formula, space group, case, theory, result
Zr2RhCo, R-3m, -, DFT (PBEsol), DOS near EF (about ±0.4 eV) 0.928 states/eV per atom; maximum atom-resolved spin moment 0.827 μB
VRu5, Cmmm, -, MACE-MPA-0 (machine-learned potential), formation energy 0.00 eV atom⁻¹
Sb7O5F11, C2, at p = 5 GPa, DFT (PBEsol), lattice parameter a 13.28 Å; unit-cell parameter b 5.205 Å; c-axis lattice parameter 8.817 Å; ρ 6.262 g/cm³; mean nearest-neighbor separation 2.103 Å; shortest O–neighbor distance in the first coordination shell 2.037 Å
ilmenite-type ZnGeO3, R-3, -, DFT (PBEsol), harmonic mean of the directional hole effective masses 2.107 m₀
Pb4Sn2S3Se3, Cm, -, hybrid DFT (HSE06), formation energy -0.51 eV atom⁻¹
Ag2SrO2, P-3m1, at the lattice parameters of Na2SrO2, MACE-MPA-0 (machine-learned potential), "C44 47.90 GPa; Poisson's ratio from the Hill-averaged bulk and shear moduli 0.355; longitudinal acoustic velocity (polycrystalline average) 4.572 km s⁻¹; speed of sound (shear waves, polycrystal) 2.169 km s⁻¹; Debye temperature ΘD from the average sound velocity 290.2 K"
K4ThSe4, C2/m, -, SevenNet-l3i5+D3(BJ) (machine-learned potential), cell volume per atom 35.4 Å³ per atom
PbTi2SnO6, Amm2, -0.5% uniaxial strain along [100], DFT (PBEsol), cell volume per atom 13.0 Å³ per atom